First-principles data

With DFT (r2SCAN), we obtain for Rb3Cu2MgF9 [Cmcm, orthorhombic] a minimum zone-centre optical phonon frequency over the two magnetic orderings of -50 1/cm. Calculations on NiMnF6 [R-3, rhombohedral] with r2SCAN+U yield a minimum zone-centre optical phonon frequency over the two magnetic orderings of 144 1/cm and a spin-phonon shift Δωs-ph at q = 0 of 5 1/cm.